First-principles data

When CuAu-ordered AlInAs2 [P-4m2] is calculated with DFT-r2SCAN (remark: doubtful: it includes the strain energy of another functional's geometry), the enthalpy of mixing ΔH_mix from the F-43m end members InAs and AlAs is 13.04 meV atom⁻¹.